Task: estimate the harmonic transition-state theory on rev-vdW-DF2 result for the reaction CH3Br* → CH3* + Br* on Al-terminated D023-ZrAl3(110) (remark: this method missed its lab check on barriers).
Answer: log10 k<sub>fwd</sub> (s⁻¹) at 200 °C 11.1, log10 k<sub>fwd</sub> (s⁻¹) at 300 °C 11.5, log10 k<sub>fwd</sub> (s⁻¹) at 400 °C 11.8, lg(k<sub>rev</sub>/s⁻¹) at 300 °C, site-normalised, unit coverages -6.0 and log10 γ at 300 °C, γ = reaction probability per gas-surface collision -0.2

Task: estimate the r2SCAN result for an O atom (bonded to 3 Ga and 1 Zn; to 3 Ga without the defect; 3.45 Å from the defect) at interstitial H (charge +1; as a hydroxyl; nearest metals Ga at 2.5 Å, Ga at 2.6 Å, Ga at 2.6 Å, Ga at 2.7 Å and Ga at 3.3 Å) in amorphous Ga-Zn-O with Ga:Zn = 5:1 (remark: not checked against measurements; a learned potential made the glass; includes a lasting rearrangement of the glass; without the cell's charged background, about 0.2 eV higher per unit of positive charge; with the core hole its sign may differ).
Answer: initial-state O 1s core-level shift (CLS) from the mean O binding energy in the defect-free film -0.05 eV and ΔE<sub>B</sub>(O 1s, initial state) with respect to the same site in the defect-free cell -0.01 eV

Q: What does r²SCAN ΔSCF on r²SCAN+rVV10 geometries give for an N atom (in C2H6N; bonded to 2 C, and to Ti of the surface) of the adsorbed product of the step Sn(NMe2)4 → Sn(NMe2)3* + NMe2* on bare, unpassivated (100) TiN (θ = 0.86 nm⁻²) (remark: its lab check passed, but had no case like this; the product may have lower forms; the hole is probably overscreened in this small cell)?
A: The N 1s core-level binding energy relative to E<sub>F</sub> (calibrated against one experimental peak) is 397.95 eV, the nitrogen 1s core-electron binding energy shift (ΔCEBE) from the same level in the substrate is 0.73 eV and the final-state contribution to the N 1s core-level shift relative to the substrate peak is 1.05 eV.

Q: What does r²SCAN+rVV10//rev-vdW-DF2 give for (CH<sub>3</sub>)<sub>3</sub>CNH<sub>2</sub>* on N(CH<sub>3</sub>)<sub>2</sub>-precovered Mo(110), 3.6 N(CH<sub>3</sub>)<sub>2</sub> nm⁻² (lateral cell area: 1.12 nm²) (remark: the same calculation in rev-vdW-DF2 missed its lab check on clean surfaces; the layer rearranges into a higher form than its reference, and a lower one may exist)?
A: The E<sub>ad</sub> (negative = bound) is -0.31 eV and the change in adsorption energy relative to the clean surface (positive = weaker binding) is 1.18 eV.

Q: What does r²SCAN+rVV10 give for an unsupported (101) nanosheet comprising 8 cationic layers of orthorhombic Pca21-Hf<sub>0.5</sub>Zr<sub>0.5</sub>O<sub>2</sub> (polar axis [001], Hf planes alternating with Zr planes, 1×2 cell, 1 × (O²⁻ adsorbed on the + face, O²⁻ removed from the − face) per 74 Å² cell) (remark: not checked against measurements)?
A: The mean M–(μ_2-O) bond distance on the face with positive bound charge is 2.00 angstrom, the average Bader charge on O atoms bonded to 2 cations at the positively polarized surface is -1.26 e, the mean M–(μ_3-O) bond distance on the face with positive bound charge is 2.13 angstrom and the average Bader charge on O atoms bonded to 3 cations at the positively polarized surface is -1.32 e.

Task: estimate the DD-PBE0 result for hydrogen interstitial (H_i) in amorphous SnO<sub>2</sub> (156-atom supercell, sample 1) (remark: a learned potential made the glass; the activation energy is too high, to judge by measurements on In-Ga-Zn oxides).
Answer: migration energy for long-range transport measured from the global-minimum site, charge state +1 1.38 eV

Q: What does optB86b-vdW on r²SCAN geometries give for Ir at an interstitial site in MoC (P-6m2) (remark: not checked against measurements; it pushes an atom of C off its site)?
A: The heat of solution of Ir from bulk iridium is 9.50 eV.

Q: What does HSE06 (partly with r²SCAN force constants) + T-matrix and Boltzmann transport give for a Ce substitutional on Ga in β-Ga<sub>2</sub>O<sub>3</sub> (C2/m) (octahedral Ga site, +1 charge state, free-carrier scattering neglected, defect concentration 1×10²⁰ cm⁻³) (remark: the same calculation in r2SCAN missed its lab check on dopants that give free carriers)?
A: The mean phonon-defect scattering rate at 1.5 THz (mass perturbation only) is 0.56 ns⁻¹, the mean phonon-defect scattering rate at 2 THz (mass perturbation only) is 2.7 ns⁻¹, the mean phonon-defect scattering rate at 3 THz (mass perturbation only) is 34 ns⁻¹, the mean phonon-defect scattering rate at 4 THz (mass perturbation only) is 43 ns⁻¹ and the mean phonon-defect scattering rate at 6 THz (mass perturbation only) is 20 ns⁻¹.

Q: What does r²SCAN ΔSCF on r²SCAN+rVV10 geometries give for a Te atom (in C3H9ClSbSiTe; bonded to Si and Sb) of the adsorbed product of the step O-SbCl2* + Te(SiMe3)2 → O-SbCl(Te(SiMe3))* + SiMe3Cl (earlier: SbCl3 binds at O-H and loses Cl as HCl) on (101) surface of α-cristobalite SiO<sub>2</sub> with a single-silanol density of 4.9 nm⁻² (θ = 0.61 nm⁻²) (remark: its lab check passed, but had no case like this; its calibration, in a metal, may not carry over; the product may have lower forms; less sure, as electrons probably drifted into a level that the hole pulls down)?
A: The binding energy E<sub>b</sub> of the tellurium 3d5/2 level with respect to the vacuum level of the surface without adsorbates (calibrated to one measured line) is 578.47 eV.

Q: What does r²SCAN+rVV10//rev-vdW-DF2 give for dissociation of adsorbed AlH<sub>2</sub>(N(CH<sub>3</sub>)<sub>2</sub>) into adsorbed AlH(N(CH<sub>3</sub>)<sub>2</sub>) and an adsorbed H atom on the Al-terminated (100) surface of NiAl (remark: this method puts whole depositions too far uphill)?
A: The ΔE<sub>rxn</sub> (species adsorbed separately) is 0.13 eV.

Q: What does r²SCAN-D4/SMD//B3LYP-D4 give for the aqueous cleavage of the Ta-O bond of TaO(OH)2-OTaO(OH)2 (a cluster model of Ta2O5) by HF2⁻ (4 further explicit waters, etchant at 1 mol/L, a path on which the metal first binds the new group) (remark: this method missed its lab check; no saddle was found, so a constrained structure stands in for it; includes the metal's uptake of water; the metal may hold too few waters; forms with a further bridge, which can be much lower, were left out)?
A: The ΔG‡ of TS2 (Ta–F bond making with H transfer, 25 °C) measured from the separated reactants is -104.6 kJ/mol.

Task: estimate the vdW-DF2 result for OH adsorbed on the clean TaC(100) surface (non-dissociative adsorption, θ = 0.78 nm⁻²) (remark: the same calculation in r2SCAN+rVV10 missed its lab check).
Answer: energy of adsorption, negative when adsorption is favorable -4.00 eV

Q: What does r²SCAN+rVV10 give for the reaction Si-H + HCl → Si-Cl + H2 of one molecule with one Si-H bond in amorphous Si:H at 10 at.% H concentration (cell composition H<sub>12</sub>Si<sub>108</sub>) (at one representative 1.5 Å bond, attacked Si with bond lengths Si–H 1.50 Å and Si–Si 2.33, 2.35 and 2.48 Å, leaving H bonded to 1 Si) (remark: barely checked against measurements; a learned potential made the glass; probably about 0.2 eV too low, to judge by coupled cluster on molecules)?
A: The energy barrier relative to the most stable pre-reaction complex at the bond is 0.28 eV.

Task: estimate the rev-vdW-DF2 result for the Langmuir–Hinshelwood step Si<sub>2</sub>H<sub>6</sub>* + Cl* → SiH<sub>3</sub>SiH<sub>2</sub>* + HCl* on Cl-precovered (8.7 Cl per nm²), Si-terminated NiSi<sub>2</sub>(111) (lateral cell area: 1.15 nm²) (remark: this method missed its lab check on clean surfaces' barriers; the surface itself rearranges; the layer rearranges into a higher form than its reference, and a lower one may exist; the barrier may be too high, as the path starts above the reactants' lowest state; a lower path, on which other bonds change too, may exist).
Answer: activation barrier from reactants adsorbed at infinite separation 2.61 eV and reverse reaction barrier with respect to separately adsorbed products 1.99 eV

Task: estimate the rev-vdW-DF2//r²SCAN+rVV10 result for TiI4 at the mono-H-terminated Si(111) surface, one H per topmost Si (coverage 0.87 per nm², intact) (remark: not checked against measurements).
Answer: energy of adsorption, negative when adsorption is favorable -0.44 eV

Task: estimate the r²SCAN ΔSCF on r²SCAN+rVV10 geometries result for a C atom (bonded to H, 2 C and Zr; one of 5 alike) of intact adsorbed ZrCp(NMe2)3 on amorphous HfO2 with 6.7 OH per nm² (coverage 0.84 per nm²) (remark: not checked against measurements; one small patch, and a learned potential made the glass; a bond of the surface opens).
Answer: initial-state part of the C 1s shift (relative to C bonded to H, 2 C and Zr in gaseous ZrCp(NMe2)3) 0.26 eV

Q: What does r²SCAN with semicore states give for a Ga atom (bonded to 5 O at 1.84 to 2.05 Å) in amorphous In-Ga-O with In:Ga = 1:5 (quenched structure 8, no defects) (remark: such values missed their lab check; a learned potential made the glass)?
A: The ⁷¹Ga QCC (C_Q) is -13.0 MHz.

Q: What does HSE06 on r²SCAN geometries give for an In atom (bonded to 5 O and 1 H; to 6 O without the defect; 2.33 Å from the defect) at an O vacancy holding one H (charge +1; as H on metal; the missing O was bonded to 1 In, 2 Ga and 1 Zn; nearest metals Ga at 2.0 Å, Zn at 2.1 Å, In at 2.3 Å, Ga at 2.4 Å and Ga at 3.4 Å) in amorphous In-Ga-Zn oxide (In:Ga:Zn = 2:3:1) (remark: such values missed their lab check, which had only other elements; a learned potential made the glass; includes a lasting rearrangement of the glass)?
A: The quadrupole coupling constant C_Q of ¹¹⁵In is 354 MHz.

Task: estimate the r²SCAN on HSE06 geometries result for the F-Ti pair (F<sub>O</sub>–Ti<sub>Zr</sub>) in monoclinic ZrO<sub>2</sub> (charge 0, spin 1/2, on the O site with 3 Zr at a mean 2.09 Å, about C1 symmetry, nucleus: Zr with 7 O at 2.06 to 2.29 Å, 3.38 Å from the atom with the most spin) (remark: hardly checked against measurements for such a metal; the isotropic part lacks core polarization; in a test radical the isotropic part was over 25% off the all-electron value).
Answer: Zr-91 spin-dipolar hyperfine constant A<sub>dip</sub> (A∥ = A<sub>iso</sub> + 2A_dip) -0.27 MHz

Task: estimate the r²SCAN on HSE06 geometries result for the Ti-vacancy pair (Ti<sub>Hf</sub>–V<sub>O</sub>) in zircon-type HfSiO<sub>4</sub> (charge -1, spin 1/2, about Cs symmetry, nucleus: Ti with 7 O at 2.11 to 2.27 Å, part of the defect and with the most spin) (remark: not checked against measurements).
Answer: quadrupole coupling constant eQV_zz/h for titanium-47 56.1 MHz

Task: estimate the ωB97M-V/C-PCM//B3LYP-D4 result for the Si(SiH<sub>3</sub>)<sub>3</sub>–Br + HF reaction in water (Si–Br cleavage, cluster model of Si following a halogen etch) (3 additional explicit H₂O, etchant at 1 mol L⁻¹, associative reaction path) (remark: this method missed its lab check; the change with temperature is unreliable).
Answer: lg(k/s⁻¹) per bond from Eyring theory at 80 °C and c(etchant) = 1 mol/L 5.7

Q: What does r2SCAN give for a C vacancy near the interface of SiO<sub>2</sub> on the polar faces of 4H-SiC (model 3) (z = 5.8 Å on the 4H-SiC side of interface 2 (C-face (000-1) 4H-SiC against SiO<sub>2</sub>), bonded to 4 Si atoms) (remark: one site in one model; shallow levels aren't counted)?
A: The most stable defect charge state at the valence-band edge of 4H-SiC is 2 e and the defect charge state with the Fermi level at the conduction band edge of 4H-SiC is -2 e.

Task: estimate the HSE06 result for In on Al's site near the interface of amorphous Al2O3 on amorphous InGa3Zn2O8 (0.9 Å into the amorphous Al2O3 from interface 1, at a site bonded to 6 O) (remark: one site in one model; shallow levels aren't counted).
Answer: equilibrium charge state over the entire bandgap of amorphous InGa<sub>3</sub>Zn<sub>2</sub>O<sub>8</sub> 0.00 e

Q: What does r2SCAN give for a free-standing 0.56 nm diameter [110] nanowire of Al3Hf (I4/mmm) (D022 structure, 8 atoms per repeat, as Al6Hf2)?
A: The fraction of bulk bonds broken in the ideal cut (bond cutoff 3.33 Å) is 46 % and the share of atoms with fewer nearest neighbours than in the bulk (ideal cut) is 100 %.

Task: estimate the DD-PBE0 on HSE06 geometries result for a C-vacancy complex (C<sub>Ge</sub>–V<sub>Ge</sub>) in diamond-cubic Ge (Fd-3m) (at the measured lattice, charge -3, spin 1/2, about Cs symmetry, nucleus: C with 3 Ge at 1.99 to 2.00 Å, part of the defect and with the most spin).
Answer: isotropic HFCC for ¹³C 57.7 MHz, dipolar part of the ¹³C hyperfine interaction, (A∥ − A<sub>iso</sub>)/2 39.0 MHz and net spin within the atom's Voronoi cell 0.442 electrons

Q: What does HISS give for C on O's site with added H near the interface of amorphous Al2O3 on bixbyite In2O3(001) (6.2 Å into the bixbyite In2O3 from interface 1) (remark: one site in one model; includes a wider rearrangement of the stack; an unsure charge correction; its depth differs with its charge; the passivant doesn't stay bonded at the defect; not checked against measurements)?
A: The defect passivation energy for atom exchange with H<sub>2</sub> molecules at a mid-gap Fermi level in bixbyite-type In<sub>2</sub>O<sub>3</sub> (negative when exothermic) is -0.49 eV.

Q: What does r²SCAN molecular dynamics give for the recoil ejection of InF from the surface of fluorinated bixbyite In2O3(111), with 3.4 bridging F per nm² (kick along the outward normal to the group InF as a whole with ligands that it shared with its neighbours, which has 3 In-O, 2 In-F and 2 F-In bonds to the surface and whose In lies 1.50 Å below the highest atom, 1.78 nm² cell at 0 K, one trajectory after a recoil of 12.94 eV)?
A: The InF<sub>3</sub> exit angle relative to the normal as it clears the surface is 29 degrees, the lateral kinetic energy of InF<sub>3</sub> as it clears the surface is 0.13 eV, the rovibrational kinetic energy of InF<sub>3</sub> as it clears the surface is 0.96 eV, the kinetic energy of the substrate when the InF<sub>3</sub> group clears the surface is 1.61 eV and the largest slab-atom displacement at the moment the ejected InF<sub>3</sub> comes clear is 1.40 angstrom.

Q: What does G₀W₀@r²SCAN + r²SCAN relaxation energies give for Ru at an interstitial site in Si<sub>2</sub>CN<sub>4</sub> (Aea2) (remark: a lower state may be missing; less sure for a partly filled d or f shell; the host's gap may be too narrow; not converged with the cell's size; not checked against measurements)?
A: The transition level ε(+1/0) measured from the VBM is 3.04 eV and the transition level ε(0/−2) measured from the VBM is 4.45 eV.

Q: What does r²SCAN on HSE06 geometries give for Ca on Al's site next to a vacancy of N in wurtzite AlN (P63mc) (charge +1, spin 1/2, about Cs symmetry)?
A: The summed spin population Σρ(Al) is 0.57 electrons, the summed spin population Σρ(Ca) is 0.16 electrons and the summed spin population Σρ(N) is 0.27 electrons.

Task: estimate the r2SCAN result for Co substituting for Ru at the coincidence interface of RuAl(110) with Ta-terminated WC-type TaN(0001) (most stable site, one solute atom per 1.51 nm², matched at 6:10 surface cells, rotated by 24.7°, TaN strained by 1.6% and -0.5%) (remark: an idealized interface, with no sites tried inside the TaN).
Answer: solute-to-nearest-Al distance for the Co solute 2.37 angstrom, solute-to-nearest-Ru distance for the Co solute 2.82 angstrom, Bader charge of solute Co -1.41 e, μ<sub>Hirshfeld</sub>(Co solute) 0.47 μB and volume of the Voronoi polyhedron around the Co solute 12.7 Å³

Task: estimate the HSE06 result for Au at an interstitial site in Ga<sub>3</sub>AlP<sub>4</sub> (P-43m) (ordered alloy, chemical potentials referenced to the elemental phases) (remark: a lower state may be missing; not checked against measurements).
Answer: formation energy with the Fermi level at midgap 2.99 eV, most stable charge state with the Fermi level at midgap 1 e, formation energy in the +1 charge state with the Fermi level at the valence band maximum 1.84 eV and formation energy in the -1 charge state with the Fermi level at the valence band maximum 4.99 eV

Task: estimate the optB88-vdW//rev-vdW-DF2 result for CH3C(CH2)CH3 adsorbed on Si-terminated tetragonal WSi2(112) precovered with 14.5 Si per nm² (1.24 nm² cell) (remark: the same calculation in rev-vdW-DF2 missed its lab check on clean surfaces; the surface itself rearranges; an adsorbed state may be short-lived; the search may have missed a lower arrangement of the layer).
Answer: E<sub>ad</sub> (negative = bound) -2.26 eV and change in adsorption energy relative to the clean surface (positive = weaker binding) -1.01 eV